Within DFT-PBEsol, HfTiBS (space group R3m) is found to have an elastic Debye temperature θ_D of 517.8 K.
Within EAM (force field), AlCuPtAg (space group Pmmm, No. 47) (remark: doubtful: it relaxed to a cell whose proportions differ from the given one's by over 8%) is found to have a bulk modulus of 142 GPa.
InLaSe₂ (space group P2₁/m, No. 11) was studied in DFT-PBEsol, where its formation energy equals -1.37 eV per atom.
Within DFT (r2SCAN), Ba₃STe₂ (space group I4/mmm, No. 139) (remark: doubtful) is found to have an electron band mass of 0.40 m_e.
CdSiBi₂ (space group I4̄2d, No. 122) (-1% uniaxial strain along [100]) was studied in sX-LDA, where its calculated band-gap energy equals 0.00 eV.
Zn₂BeSTe₂ (space group P6₃mc, No. 186) (+3% biaxial strain in the (11-20) plane) was studied in TASK, where its calculated E_g (direct) equals 1.417 eV.
PbMg3SSe3 (space group Pmm2) was studied in GLLB-SC, where its electron band mass equals 0.54 m_e.
Within PET-OMat-S+D3(BJ) (machine-learned potential), Li2HfCl6 (space group R-3) is found to have a formation energy of -2.15 eV per atom.
In3GaSe2S2 (space group Cm) (at 3 GPa) was studied in HSE06+D3(BJ) (remark: without LO-TO splitting), where its highest phonon wavenumber at q = 0 (without LO–TO splitting) equals 313 cm-1.
rock-salt AlN (at 5 GPa) was studied in DFT (r2SCAN), where its unit-cell edge length a equals 4.011 Å, its D_calc equals 4.220 g/cm³, its mean nearest-neighbour distance equals 2.005 Å, its minimum first-shell coordination distance d_min of Al equals 2.005 Å, its longest center-to-vertex distance in the Al coordination polyhedron equals 2.005 Å and its ΔV/V equals -1.722 %. Experimentally, AlN (point group 6mm, P63mc) at ambient pressure has a density of 3.26 g/cm³. Experimentally, AlN (rock salt (B1), Fm-3m) at ambient pressure has a = 4.043 Å.
Within DFT (r2SCAN), ZnTi₂Mg (space group P4mm, No. 99) is found to have a 300 K lattice-scattering resistivity in the basal plane of 64.29 micro-ohm cm, a phonon-limited resistivity along the c axis at room temperature of 50.89 micro-ohm cm and a total EPC strength λ of 0.655.
Within hybrid DFT (HSE06), Ca2InNi2 (space group Immm) (remark: without LO-TO splitting) is found to have a highest phonon wavenumber at q = 0 (without LO–TO splitting) of 200 cm-1.
Within hybrid DFT (HSE06), Zn₄MoZr (space group F4̄3m, No. 216) (+0.5% biaxial strain in the (111) plane) is found to have an electronic density of states near the Fermi level (within about 0.2 eV) of 0.335 states/eV per atom, an E_strain of 0.665 meV/atom and a mean biaxial stress (tension positive) of 1.373 GPa.
Ta2WAl3 (space group R-3m) was studied in DFT-PBEsol, where its average volume per atom equals 15.8 Å^3/atom.
Within hybrid DFT (HSE06), Zn₂GeO₄ (space group I4̄2d, No. 122) is found to have a calculated E_g (direct) of 3.892 eV. When Zn2GeO4 (willemite, R-3) is measured, the band gap is 4.6 eV.
Within hybrid DFT (HSE06), Cd₈PtCu₃ (space group Pm3̄m, No. 221) is found to have a formation energy of 0.00 eV per atom.
Within r2SCAN+D3(BJ)-ATM, Cd₂Ca₃P₄ (space group C2/m, No. 12) is found to have a calculated band-gap energy of 0.00 eV.
PtSnHfSeS₅ (space group P1, No. 1) was studied in r2SCAN+rVV10 (remark: doubtful), where its electron band mass equals 0.85 m_e.
Within hybrid DFT (HSE06), Mg2Zn2S3Te (space group P3m1) is found to have a frequency of the lowest Γ-point optical mode (negative values denote imaginary frequencies) of 40.79 cm-1.
Within r2SCAN+rVV10, Sn₃Rh₄Nb₄Sb (space group P4̄3m, No. 215) is found to have an average volume per atom of 19.4 Å^3/atom.
Within N12, YLiTl₂I₆ (space group Fm3̄m, No. 225) is found to have a frequency of the lowest Γ-point optical mode (negative values denote imaginary frequencies) of -34.28 cm-1, a mean electronic dielectric constant ε_∞ of 4.814, an orientationally averaged refractive index in the long-wavelength limit of 2.194 and a birefringence n_∥ − n_⊥ relative to the optic axis of 0.000.
MgGeS2 (space group P63mc) was studied in r2SCAN+rVV10, where its average volume per atom equals 22.6 Å^3/atom.
Within PET-OMAD-S (machine-learned potential), MgSr₃O (space group Pm3̄m, No. 221) is found to have a bulk modulus of 37 GPa.
Within OFR2, NbTaSnO₆ (space group Cm, No. 8) (+1% biaxial strain in the (001) plane) is found to have an E_strain of 1.702 meV/atom and a mean biaxial stress (tension positive) of 1.955 GPa.
PtPdBr₆ (space group R3̄, No. 148) was studied in HSEsol (remark: doubtful: a missing or small moment may come from starting with too little spin, or none), where its electronic density of states near the Fermi level (within about 0.2 eV) equals 0.576 states/eV per atom.
Within DFT (r2SCAN), Sn3SiGe4 (space group R3m) is found to have a calculated band-gap energy of 0.00 eV.
In₂CuAgTe₄ (space group I4̄, No. 82) (at 3 GPa) was studied in DFT (r2SCAN), where its frequency of the lowest Γ-point optical mode (negative values denote imaginary frequencies) equals 33.08 cm-1.
InGaAu₂Ba (space group F222, No. 22) was studied in PET-MAD-S 1.6 (machine-learned potential), where its largest normal-mode wavenumber at the simulation cell's Brillouin-zone center equals 154.5 cm-1.
Mg2CdHgSSe3 (space group Amm2) was studied in DFT (r2SCAN), where its electron band mass equals 0.16 m_e.
Within PET-OMat-S (machine-learned potential), Pt₃Mg₂Ca (space group P4/mmm, No. 123) is found to have an average volume per atom of 17.4 Å^3/atom.
Rh₉V₂Hf (space group P3̄m1, No. 164) was studied in r2SCAN+SOC, where its electronic density of states near the Fermi level (within about 0.4 eV) equals 0.676 states/eV per atom.
Within r2SCAN+rVV10, PtPdSc₂Ca (space group Cmcm, No. 63) is found to have a formation energy of -0.85 eV per atom.